Task: estimate the DFT-r2SCAN result for Mg2WO5 [Cmcm].
Answer: magnetic moment per atom 0.00 μ_B/atom

Task: estimate the DFT-r2SCAN result for CaGd2O4 [Fd-3m].
Answer: magnetic moment per atom 0.00 μ_B/atom